{"compound": "hafnium iridium antimonide (Hf6IrSb2)", "space_group": "#157", "system": "Ir_{Hf}^{×} (14-fold site), 27-atom simulation cell, with respect to the elemental phases", "method": "PBEsol", "formation energy E_f [eV]": 1.07}
{"compound": "lanthanum nickel oxide (LaNiO3)", "space_group": "#74", "system": "Li_{i}^{×}, 40-atom simulation cell, with respect to the elemental phases", "method": "HSE06", "remark": "doubtful: it includes the strain energy of another functional's geometry", "formation energy E_f [eV]": -0.28}
{"compound": "sodium cadmium germanide (Na6CdGe2)", "space_group": "#12", "system": "Na_{Cd}^{×}, 36 atoms per supercell", "method": "HSE06", "remark": "doubtful", "electronic DOS in a window of about ±0.4 eV centered on the Fermi energy [states/eV per atom]": 0.218}
{"compound": "hafnium tantalum platinum sulfide (HfTa2Pt2S10)", "space_group": "#2", "system": "As_{S} (next to 1 Hf and 2 Ta), 1-in-20 replacement", "method": "rev-vdW-DF2", "remark": "doubtful: it includes the strain energy of another functional's geometry", "substitution energy E_sub [eV]": 1.92}
{"compound": "Co-Ni-Al compound CoNi2Al2", "space_group": "#166", "method": "PBEsol", "remark": "without LO-TO splitting", "maximum zone-center phonon frequency (no LO-TO splitting) [cm-1]": 379}
{"compound": "Ti3MoGa2", "space_group": "P4/mmm", "system": "In substituting for Ga, 1 in 8", "method": "HSE06", "electronic DOS in a window of about ±0.4 eV centered on the Fermi energy [states/eV per atom]": 0.417}
{"compound": "Bi3SbSeTe5", "space_group": "#44", "method": "OFR2", "remark": "doubtful: it includes the strain energy of another functional's geometry", "alloy formation enthalpy from the Imm2 parent compounds Sb4SeTe5 and Bi4SeTe5 [meV/atom]": 0.226}
{"compound": "vanadium gallium carbide (V3Ga2C)", "space_group": "#213", "method": "SevenNet-0+D3(BJ) (machine-learned potential)", "E_form [eV atom⁻¹]": -0.43}
{"compound": "Sr-Ca-Ir compound SrCa2Ir", "space_group": "#63", "system": "(001) surface, 18.4 Å slab", "method": "r²SCAN", "electronic DOS in a window of about ±0.2 eV centered on the Fermi energy [states/eV per atom]": 0.471}
{"compound": "BaAg2SiS2Te2(100)", "space_group": "#5", "system": "14.2 Å slab", "method": "HSE12s", "remark": "doubtful: the cells may differ in a second way, such as a distortion that only some of them made, so their differences needn't come from the stated change", "calculated lowest direct bandgap [eV]": 2.064}
{"compound": "Co-Zn compound Co3Zn", "space_group": "#187", "system": "V_{Co}^{×} (next to 9 Co and 3 Zn), in the zinc-rich limit, using a cell of 36 atoms", "method": "r²SCAN", "formation energy E_f [eV]": 1.64}
{"compound": "MnIr3", "space_group": "I4/mmm", "system": "neutral N interstitial, 32-atom cell, Ir-rich", "method": "MACE-MPA-0 (machine-learned potential)", "formation energy E_f [eV]": 2.28}